Calculated properties

zinc-blende GeSi [F-43m], tungsten dopant on a silicon site; r²SCAN (remark: this charge state isn't settled); W–Ge nearest-neighbour bond length for charge -1 2.43 Å; W off-site displacement, q = -1 0.02 Å
germanium-I, tungsten substitutional; HSE06; W–Ge nearest-neighbour bond length for charge 0 2.48 Å; W off-site displacement, q = 0 0.11 Å; W–Ge nearest-neighbour bond length for charge -1 2.44 Å; W off-site displacement, q = -1 0.01 Å